Calculated properties

Task: estimate the r²SCAN+rVV10 result for Ag2CdSiTe4 [I-42m].
Answer: maximum acousto-optic figure of merit M2 for longitudinal waves 45.80 10⁻¹⁵ s³/kg, maximum Brillouin figure of merit n⁷p²/(ρv) 363.4 10⁻⁹ m² s/kg, pressure dependence of the mean index of refraction d⟨n⟩/dP -5.34 10⁻³ per GPa and maximum stress-optic coefficient 76 per TPa

Task: estimate the r²SCAN+rVV10 result for Mg₂CdZn₂Se₅ [#44].
Answer: maximum acousto-optic figure of merit M2 for longitudinal waves 3.24 10⁻¹⁵ s³/kg, maximum Brillouin figure of merit n⁷p²/(ρv) 19.8 10⁻⁹ m² s/kg, pressure dependence of the mean index of refraction d⟨n⟩/dP -1.38 10⁻³ per GPa and maximum stress-optic coefficient 22.1 per TPa

Q: What does r²SCAN+rVV10 give for scandium oxysulphide [#194]?
A: The maximum acousto-optic figure of merit M2 for longitudinal waves is 0.50 10⁻¹⁵ s³/kg, the maximum Brillouin figure of merit n⁷p²/(ρv) is 70.9 10⁻⁹ m² s/kg, the pressure dependence of the mean index of refraction d⟨n⟩/dP is 0.74 10⁻³ per GPa and the maximum stress-optic coefficient is 2.73 per TPa.

Task: estimate the r²SCAN result for calcium scandium oxide [#62].
Answer: maximum acousto-optic figure of merit M2 for longitudinal waves 0.16 10⁻¹⁵ s³/kg, maximum Brillouin figure of merit n⁷p²/(ρv) 20.8 10⁻⁹ m² s/kg, pressure dependence of the mean index of refraction d⟨n⟩/dP 1.07 10⁻³ per GPa and maximum stress-optic coefficient 1.48 per TPa